DFT (PBEsol) run on Ca3VCAs2 in P-6m2, #187, antimony at the vanadium position (Sb_V), 1 in 4 finished: substitution energy E_sub = -1.24 eV
DFT (PBE) run on TaCoMo in P3m1, #156 finished: calculated band gap Eg = 0.00 eV
DFT-LDA run on TiMnGa2(110) surface in Pmmm, #47, 6.6 Å film finished: magnetic moment = 0.57 μ_B/atom
WC run on rock-salt TiN in Fm-3m, #225, neutral nitrogen interstitial (N_i), 54-atom cell, Ti-rich (remark: doubtful: it includes the strain energy of another functional's geometry) finished: formation energy E_f = 9.12 eV
rev-vdW-DF2 run on BiNbTe4 in Imma, #74 (remark: doubtful: it includes the strain energy of another functional's geometry) finished: ΔEf = -0.19 eV/atom
DFT (PBE) run on LaCu2(11-20) surface in P6/mmm, #191, 4.3 Å film finished: calculated band gap Eg = 0.00 eV
DFT (PBE) run on TiO2 in C222_1, #20, neutral oxygen vacancy (VO) (site 1 of 3), 36-atom cell finished: average outward displacement of the defect's nearest neighbors = -0.148 Å, largest host-atom relaxation distance = 0.216 Å
DFT-LDA run on SnSSe in Cm, #8, 2D form, 1 layer (remark: doubtful) finished: EA = 5.37 eV
DFT (PBE) run on K4Sn3Si9P12 in Pm, #6 finished: ΔEf = -0.23 eV/atom
DFT (PBE) run on Ge7Si(110) surface in C2/m, #12, 13.0 Å film, hydrogen-capped finished: calculated smallest valence-to-conduction band gap at the same k-point = 0.370 eV
r2SCAN meta-GGA run on NiCu2Al(110) surface in F-43m, #216, 10.1 Å film finished: DOS within ~0.2 eV of EF = 0.460 states/eV per atom
DFT (PBEsol) run on W2GeSi3(010) surface in Amm2, #38, 9.1 Å film finished: E_surf = 2.35 J/m^2
PBE+D3 run on Hg3O2Cl2(010) surface in P2_1/c, #14, 10.6 Å film (remark: doubtful: it includes the strain energy of another functional's geometry) finished: E_surf = 0.39 J/m^2
DFT (PBE) run on Li2ZnSi3 in P3m1, (11-20) surface, 8.1 Å film finished: mean nearest-neighbour distance = 2.485 Å, extent of the slab's atomic coordinates along the surface normal = 6.524 Å, minimum nearest-neighbour distance = 2.335 Å
DFT (PBEsol) run on Ga6P3SbAs2 in Pm finished: volume = 22.2 Å³ per atom
r2SCAN meta-GGA run on NaLi7B4O10 in P1, #1 (remark: doubtful: it includes the strain energy of another functional's geometry) finished: energy of mixing ΔE_mix (reference states: Na4B2O5 and Li4B2O5, both in space group C2/c) = 13.29 meV atom⁻¹
PBE+D3(BJ) run on 4H-SnS2, 2D form, 4 layers finished: mean nearest-neighbour distance = 2.583 Å, geometric thickness (center to center of the outermost atoms) = 20.50 Å, average interlayer distance d = 5.846 Å
PBE+D3(BJ) run on Ga2TeSe in R3m, neutral Se vacancy, 28-atom cell finished: average outward displacement of the defect's nearest neighbors = -0.278 Å, largest host-atom relaxation distance = 0.311 Å
EAM (force field) run on Cu2Al3(0001) surface in P-3m1, #164, 10.0 Å film finished: E_surf = 0.99 J/m^2
DFT (PBE) run on NaS2(110) surface in I-42d, #122, 6.9 Å film finished: EA = 3.37 eV
DFT-LDA run on Fe2Co, (010)-cut slab, about 8 Å thick ({110} on the underlying cubic axes), with Ru for the outermost Fe finished: DOS within ~0.2 eV of EF = 1.470 states/eV per atom, spin polarization near the Fermi level = -7.66 %, maximum local spin moment = 2.203 μB
SevenNet-l3i5 (machine-learned potential) run on HfZr2Ti2N5 in R3m finished: ΔEf = -1.72 eV/atom
HSE06@PBE run on zinc-blende GaAs in F-43m, (110) surface, 10.0 Å film finished: VBM depth below vacuum = 5.27 eV [expt.: ionisation energy 5.48 eV (single crystal, (110) face, 1x1 surface)]
HSE06 hybrid DFT run on Mo4Te5Se3, 2D form (remark: doubtful: it includes the strain energy of another functional's geometry) finished: mixing energy relative to isostructural MoSe2 and MoTe2 sheets = 10.41 meV atom⁻¹